First-principles data

Task: estimate the rev-vdW-DF2 result for Na2LiGaF6 [Fm-3m, No. 225].
Answer: formation energy -2.81 eV/atom

Task: estimate the SevenNet-l3i5 (machine-learned potential) result for Sr2RhGaN [P4/mmm, No. 123].
Answer: formation energy -0.42 eV/atom

Task: estimate the DFT (PBEsol) result for MgGeN2 [P63/mmc, No. 194] (remark: doubtful: the gap is so narrow that the bands may be inverted).
Answer: mean electron effective mass 0.17 m_e

Task: estimate the MACE-MPA-0 (machine-learned potential) result for Y2Co2Te [P-6m2, No. 187].
Answer: lowest optical phonon at the zone centre (negative if imaginary) 77.01 cm⁻¹

Task: estimate the WC result for Zn2Ge [Fm-3m, No. 225] (on the lattice of Zn2Si).
Answer: density of states within about 0.2 eV of the Fermi level 0.173 states/eV per atom and mean Fermi velocity 10.72 10⁵ m/s

Task: estimate the hybrid DFT (HSE06) result for LaNaS2 [R3m, No. 160] (on the lattice of LaInS2).
Answer: calculated smallest direct gap 3.980 eV

Q: What does DFT (PBEsol) give for PbCdSn2Se4 [P2/m, No. 10] (+0.8% biaxial strain in the (001) plane)?
A: The calculated band gap is 0.00 eV.

Q: What does PET-OMat-S+D3(BJ) (machine-learned potential) give for ordered BaI0.5Br1.5 [P-4m2, No. 115]?
A: The volume is 40.3 Å³/atom.

Task: estimate the PET-MAD-S 1.6 (machine-learned potential) result for Na2NiZnO4 [P2/m, No. 10] (+1.2% uniaxial strain along [100]).
Answer: energy relative to the unstrained cell 0.833 meV/atom and uniaxial stress, positive in tension 2.190 GPa

Q: What does DFT (r2SCAN) give for BeZnPbSiAs4 [I-4, No. 82] (remark: doubtful: the gap is so narrow that the bands may be crossed or inverted)?
A: The calculated band gap is 0.05 eV.

Task: estimate the LDA+SOC result for CdSn [Pm-3m, No. 221].
Answer: density of states within about 0.2 eV of the Fermi level 0.491 states/eV per atom

Q: What does HSE12 give for Ba2Rh [P63mc, No. 186]?
A: The calculated band gap is 0.00 eV.

Task: estimate the vdW-DF-cx result for Al5PSb4 [I-4].
Answer: formation energy -0.23 eV/atom

Task: estimate the revTPSS result for CaCuPN [P4/nmm, No. 129].
Answer: density of states within about 0.2 eV of the Fermi level 0.186 states/eV per atom

Task: estimate the PET-OMat-S (machine-learned potential) result for post-perovskite CaSnO3.
Answer: energy relative to the R-3 structure 41.28 meV/atom

Q: What does DFT (PBEsol) give for CsHBrI [Pm, No. 6]?
A: The static dielectric constant is 7.0.

Q: What does HISS give for Mo2CoB2 [Immm, No. 71] (+1% biaxial strain in the (001) plane, other dimensions held)?
A: The calculated band gap is 0.00 eV.

Q: What does SevenNet-0 (machine-learned potential) give for ScPt2In [Cmcm, No. 63]?
A: The formation energy is -0.97 eV/atom.

Q: What does hybrid DFT (HSE06) give for CsHF [C2/m, No. 12] (-1.5% uniaxial strain along [100])?
A: The calculated smallest direct gap is 7.291 eV.

Task: estimate the DFT-LDA result for CoRuPd4Al6 [I4/mmm, No. 139] (remark: doubtful: the cell and its end members may not have kept one structure).
Answer: energy of mixing from CoPd2Al3 and RuPd2Al3 in the P4/mmm structure 5.113 meV/atom

Task: estimate the DFT (r2SCAN) result for YNb2Ge2 [I4/mmm, No. 139] (remark: doubtful).
Answer: Drude plasma energy (along c) 2.364 eV

Q: What does DFT (PBEsol) give for Mg2HfO4 [C2/m]?
A: The elastic Debye temperature is 480.6 K.

Q: What does DFT (PBEsol) give for ZnNbF6 [P312, No. 149] (+2.4% biaxial strain in the (0001) plane)?
A: The density of states within about 0.2 eV of the Fermi level is 1.620 states/eV per atom, the energy relative to the unstrained cell is 3.199 meV/atom and the mean in-plane stress, positive in tension is 1.417 GPa.

Q: What does DFT (r2SCAN) give for ZnTiF6 [Fm-3m, No. 225] (remark: doubtful)?
A: The mean electron effective mass is 7.62 m_e.